{"compound": "PaAs", "space_group": "Fm-3m", "method": "DFT (PBEsol)", "resistivity ρ at 300 K [μΩ cm]": 8.8}
{"compound": "rhombohedral Cs4GeBr6", "space_group": "R-3c, rhombohedral", "system": "spin-unpolarized", "method": "r2SCAN+rVV10", "calculated smallest valence-to-conduction band separation at the same k-point [eV]": 3.75}
{"compound": "tetragonal barium silver germanide Ba2Ag3Ge5", "space_group": "P-4m2, tetragonal", "system": "compare: unasked", "method": "DFT-LDA", "LDA equilibrium volume [Å³/atom]": 21.55, "energy of formation ΔE_f (DFT-LDA) [eV/atom]": -0.380}
{"compound": "tetragonal Ca2MnZnSb2F2", "space_group": "P-4m2, tetragonal", "method": "r2SCAN meta-GGA", "magnetic moment [Bohr magnetons per atom]": 0.00}
{"compound": "tetragonal magnesium gallium sulfide (MgGa2S4)", "space_group": "I-42m, tetragonal", "method": "r2SCAN+rVV10", "frequency of the highest optical mode at q = 0 neglecting LO–TO splitting [cm^-1]": 366, "Raman shift of the most intense peak [cm^-1]": 227, "differential Raman cross-section per unit volume of the most intense peak above 50 cm⁻¹ [10⁻⁹ per cm and steradian]": 759.5, "total Raman dS/dΩ (non-LO modes with ω > 50 cm⁻¹) [10⁻⁹ per cm and steradian]": 1425.9, "Raman peak area ratio A_strongest/A_total for non-LO modes above 50 cm⁻¹ [%]": 53}
{"compound": "NaCaVO4", "space_group": "Cmcm", "method": "r2SCAN meta-GGA", "density ρ [g cm⁻³]": 3.05, "decomposition energy ΔE_d (compound minus competing phases) [meV/atom]": 13, "cohesive energy per atom [eV/atom]": 5.59}
{"compound": "Li4Bi2O5", "space_group": "P2/c", "method": "r2SCAN meta-GGA", "density ρ [g cm⁻³]": 6.23, "cohesive energy per atom [eV/atom]": 3.96}
{"compound": "trigonal CdSnTeO6", "space_group": "P312, trigonal", "method": "r2SCAN+rVV10", "volume [Å³/atom]": 12.8}
{"compound": "orthorhombic lithium palladium germanide LiPdGe2", "space_group": "Pbam, orthorhombic", "system": "wavelength: 800, thickness: 10", "method": "r2SCAN, from the optical spectrum", "ħω_p (Drude) [eV]": 3.05}
{"compound": "TaH", "space_group": "P4/nmm", "method": "r2SCAN meta-GGA", "volume [Å³/atom]": 10.2}
{"compound": "monoclinic rubidium aluminum bromide RbAlBr3", "space_group": "P2_1/c, monoclinic", "method": "r2SCAN meta-GGA", "density ρ [g cm⁻³]": 3.12, "decomposition energy ΔE_d (compound minus competing phases) [meV/atom]": 27, "cohesive energy per atom [eV/atom]": 3.19}
{"compound": "tetragonal calcium palladium hydride CaPdH2", "space_group": "P4/mmm, tetragonal", "method": "r2SCAN+rVV10", "current spin polarization (I_maj − I_min)/(I_maj + I_min) [%]": 0.0, "root mean square Fermi velocity [10⁵ m/s]": 8.05, "minimum plasma energy ħω_p over all directions [eV]": 4.77, "resistivity scaling figure of merit ρ_0 × λ [10⁻¹⁶ Ω m²]": 12.1, "ρλ along the best axis [10⁻¹⁶ Ω m²]": 10.7, "resistivity times electron mean free path along the axis where the product is largest [10⁻¹⁶ Ω m²]": 16.3}
{"compound": "trigonal AlAsCl6", "space_group": "P-3, trigonal", "method": "r2SCAN+rVV10", "formation energy [eV/atom]": -1.36}
{"compound": "hexagonal Th-Pt-Al compound ThPtAl", "space_group": "P-62m, hexagonal", "method": "phonons alone in PBEsol, at 300 K", "electron λ_mfp(300 K) [nm]": 8.5}
{"compound": "hexagonal lutetium scandium sulfide LuScS2", "space_group": "P6_3/mmc, hexagonal", "method": "r2SCAN meta-GGA", "formation energy [eV/atom]": -2.06}
{"compound": "LiMg2Ge", "space_group": "Fm-3m", "method": "r2SCAN meta-GGA", "magnetic moment [Bohr magnetons per atom]": 0.00}
{"compound": "orthorhombic rubidium trichlorostannate (RbSnCl3)", "space_group": "Cmcm, orthorhombic", "method": "HSE06 hybrid DFT", "calculated smallest valence-to-conduction band separation at the same k-point [eV]": 3.29}
{"compound": "orthorhombic ordered Mg0.2Zn0.8Ag", "space_group": "C222_1, orthorhombic", "method": "r2SCAN meta-GGA", "magnetic moment [Bohr magnetons per atom]": 0.00}
{"compound": "orthorhombic rubidium gold niobium sulfide RbAu2NbS4", "space_group": "I222, orthorhombic", "method": "r2SCAN+rVV10", "magnetic moment [Bohr magnetons per atom]": 0.00}
{"compound": "rhombohedral barium hexafluorohafnate (BaHfF6)", "space_group": "R-3, rhombohedral", "method": "r2SCAN meta-GGA", "density ρ [g cm⁻³]": 6.02, "decomposition energy ΔE_d (compound minus competing phases) [meV/atom]": 29, "cohesive energy per atom [eV/atom]": 5.87}
{"compound": "half-Heusler YAuPb", "method": "DFT (PBE)", "formation energy [eV/atom]": -0.70}
{"compound": "rhombohedral terbium zirconium sulfide TbZrS2", "space_group": "R-3m, rhombohedral", "method": "r2SCAN meta-GGA", "shear elastic modulus [GPa]": 56, "E [GPa]": 145}
{"compound": "tetragonal Y-Mg-Pt-In compound YMgPtIn4", "space_group": "P4/mmm, tetragonal", "method": "r2SCAN meta-GGA", "volume [Å³/atom]": 22.9}
{"compound": "orthorhombic NH4OF5", "space_group": "Fmm2, orthorhombic", "method": "BSE on r2SCAN", "X-ray linear dichroism (XLD) at the nitrogen K edge [Mb]": 26.323, "BSE core-exciton binding energy of the first N K-edge peak [eV]": 8.6}